First-principles data

When Cu2GaAl3 (P-4m2) is calculated with HSE06 hybrid DFT (remark: doubtful), the density of electronic states g(E) within roughly 0.4 eV on either side of the Fermi level is 0.258 states/eV per atom.
We ran r2SCAN+SOC on a neutral P vacancy (6-fold site) in HfV6P4 (P-6m2) (33-atom cell) and found that its density of electronic states g(E) within roughly 0.4 eV on either side of the Fermi level is 0.779 states/eV per atom.
We ran HLE16 on the (11-20) surface of SnGe4SSe4 (R3m) (7.9 Å film) and found that its IP is 6.04 eV.
We ran r2SCAN meta-GGA on monoclinic CaLaP2Pd2 (C2/m) and found that its average volume per atom is 20.5 Å³ per atom.
We ran r2SCAN meta-GGA on a (11-20) slab of trigonal InO3Si (P-31m) (7.1-Å-thick slab) and found that its IP is 7.28 eV.
We ran MACE-MPA-0 (machine-learned potential) on a (100) slab of tetragonal Ba2NbO6Tb (I4/m) (5.9-Å-thick slab) and found that its surface energy γ is 0.82 J m-2.
We ran HSE06 hybrid DFT on a neutral Ca antisite on the Zn site (site 2 of 2) in triclinic Bi3Ca2Zn2 (P-1) (28-atom supercell, elemental reference states) (remark: doubtful: it includes the strain energy of another functional's geometry) and found that its formation enthalpy is -0.69 eV.
We ran HSE06 hybrid DFT on a (010) slab of monoclinic Ca3Ga2Pt4 (C2/m) (6.4-Å-thick slab) (remark: doubtful: it includes the strain energy of another functional's geometry) and found that its surface energy γ is 1.10 J m-2.
We ran r2SCAN meta-GGA on monoclinic GePtTa (P21/m) and found that its average volume per atom is 16.2 Å³ per atom.
When a neutral F vacancy defect (site 1 of 6) in a sheet of Bi2F12Zn (30-atom supercell, elemental reference states) is calculated with DFT (PBEsol), the formation enthalpy is 1.73 eV.
We ran DFT (PBEsol) on B incorporated on the C sublattice (site 4 of 7) in monoclinic C7Hf4Zr3 (Cm) (1 out of 21) and found that its ΔE_sub is 1.06 eV.
We ran HSE06 hybrid DFT on a (001) slab of orthorhombic Au6CaLa5 (Immm) (15.7-Å-thick slab) and found that its vacuum work function is 2.74 eV.